According to r2SCAN+rVV10 on rev-vdW-DF2 geometries, an ordered monolayer of the alkyne C10H18 (R-C≡CH → RCC* + ½ H2, R = octyl) on clean Ir(111) (areal density 5.24 nm⁻², 1-molecule supercell) (remark: not checked against measurements) has a work function of the bare surface of 5.64 eV. According to optB88-vdW on rev-vdW-DF2 geometries, an ordered monolayer of the phosphonic acid C2H7O3P (R-PO(OH)2 → RPO3H* + ½ H2, R = ethyl) on clean Au(111) (areal density 4.58 nm⁻², 1-molecule supercell) (remark: not checked against measurements; noisy by about 0.05 eV; without the herringbone reconstruction) has a work function of the bare surface of 5.46 eV. According to optB88-vdW on rev-vdW-DF2 geometries, an ordered monolayer of the amine C4H11N (R-NH2 → RNH2*, R = butyl) on bare (001) face of tetragonal W2N adopting the β-Mo2N structure (areal density 3.64 nm⁻², 2-molecule supercell) (remark: not checked against measurements; noisy by about 0.05 eV) has a work function of the bare surface of 4.23 eV. According to rev-vdW-DF2, an ordered monolayer of the carboxylic acid C11H5F17O2 (R-COOH → RCOO* + ½ H2, R = 1H,1H,2H,2H-perfluorodecyl) on bare WC(0001), ending in W (areal density 2.73 nm⁻², 1-molecule supercell) (remark: not checked against measurements) has a work function of the bare surface of 5.11 eV. At the optB88-vdW on rev-vdW-DF2 geometries level, an ordered monolayer of the phosphonic acid C10H6F17O3P (R-PO(OH)2 → RPO3H* + ½ H2, R = 1H,1H,2H,2H-perfluorodecyl) on clean Ru(0001) (areal density 2.27 nm⁻², 1-molecule supercell) (remark: not checked against measurements; noisy by about 0.05 eV) shows a work function of the bare surface of 5.32 eV. According to BEEF-vdW on rev-vdW-DF2 geometries, an ordered monolayer of the thiol C6HF5S (R-SH → RS* + ½ H2, R = pentafluorophenyl) on clean RuAl(110) surface (areal density 3.99 nm⁻², 2-molecule supercell) (remark: not checked against measurements; r2SCAN+rVV10's magnetism here may be an artefact) has a work function of the bare surface of 4.92 eV. According to r2SCAN+rVV10 on rev-vdW-DF2 geometries, an ordered monolayer of the thiol C7H8S (R-SH → RS* + ½ H2, R = benzyl) on clean Al(111) (areal density 4.84 nm⁻², 2-molecule supercell) (remark: not checked against measurements) has a work function of the bare surface of 4.18 eV. According to optB88-vdW on rev-vdW-DF2 geometries, an ordered monolayer of the phosphonic acid C11H25O4P (R-PO(OH)2 → RPO3H* + ½ H2, R = 11-hydroxyundecyl) on clean TiN(100) surface (areal density 4.48 nm⁻², 2-molecule supercell) (remark: not checked against measurements; noisy by about 0.05 eV) has a work function of the bare surface of 3.18 eV. According to optB88-vdW on rev-vdW-DF2 geometries, an ordered monolayer of the amine C18H39N (R-NH2 → RNH2*, R = octadecyl) on clean Re(0001) (areal density 3.81 nm⁻², 1-molecule supercell) (remark: not checked against measurements; noisy by about 0.05 eV) has a work function of the bare surface of 5.26 eV. At the r2SCAN+rVV10 on rev-vdW-DF2 geometries level, an ordered monolayer of the phosphonic acid C11H23O3P (R-PO(OH)2 → RPO3H* + ½ H2, R = undec-10-enyl) on bare Pt(111) (5 molecules per nm², 1 per cell) (remark: not checked against measurements) shows a work function of the bare surface of 5.84 eV. At the r2SCAN+rVV10 on rev-vdW-DF2 geometries level, an ordered monolayer of the thiol C11H25NS (R-SH → RS* + ½ H2, R = 11-aminoundecyl) on bare Cu(100) (5.26 molecules per nm², 2 per cell) (remark: not checked against measurements) shows a work function of the bare surface of 4.66 eV. At the optB88-vdW on rev-vdW-DF2 geometries level, an ordered monolayer of the phosphonic acid C6H2F5O3P (R-PO(OH)2 → RPO3H* + ½ H2, R = pentafluorophenyl) on clean NiAl(110) surface (areal density 4.33 nm⁻², 2-molecule supercell) (remark: not checked against measurements; noisy by about 0.05 eV) shows a work function of the bare surface of 4.87 eV.